First-principles data

4H-SiC, Gd-for-C substitution, 4H phase, Gd displaced from the quasi-cubic C site on relaxation, +2 charge state with 1 unpaired spin by r2SCAN => d(Gd–Si) for the nearest Si atom among the neighbours of Gd and of its original site 2.37 Å, k_stretch(Gd–Si) for the Si closest to Gd among those adjacent to it or to its initial site 15.7 eV/Å², d(Gd–Si) for the 2nd closest Si neighboring Gd or its starting site 2.38 Å, Gd–Si stretching force constant for the 2nd nearest Si atom among the neighbors of Gd and of its initial site 18.2 eV/Å², Gd–C distance for the 2 nearest C atoms among the neighbors of Gd and of its initial site 2.48 Å, spring constant for stretching between gadolinium and each of the 2 closest carbon atoms adjacent to it or to its initial position 5.6 eV/Å²